Calculated properties

| crystal | symmetry | theory | magnetization [T] | spin polarization ratio at the Fermi level [%] | lab value |
|---|---|---|---|---|---|
| GaCrCo2 | P4/mmm, no. 123 | r2SCAN | 0.86 | 62 | GaCrCo2 (Fm-3m): saturation moment per atom = 0.752 μB (spontaneous moment from magnetization) |